Simulation summary

Pb3Hg3Se2Te4 (P3m1); PBEsol (remark: without LO-TO splitting); maximum zone-center phonon frequency (no LO-TO splitting) 155 1/cm
tetragonal AgAu2N (P4/mmm, No. 123), -1% (001) biaxial strain; PET-OMat-S (machine-learned potential) (remark: without LO-TO splitting); maximum zone-center phonon frequency (no LO-TO splitting) 506 1/cm